First-principles data

Q: What does transition-state theory on optB88-vdW//r2SCAN+rVV10 give for tetrakis(dimethylamido)molybdenum adsorbed on a full inhibitor layer of acetic acid (bound by AcOH + OH* → C2H3O2* + H2O; 3.4 per nm²) on amorphous SiO₂ with 4.1×10¹⁴ OH/cm² (surface cell area 1.45 nm², p = 10 Pa) (remark: not checked against measurements; one patch of a glass that a learned potential made; the slab has a lower form; with estimated vibrations)?
A: The log10 of the equilibrium fractional coverage by the intact molecule, ignoring reactions (250 °C) is -9.1.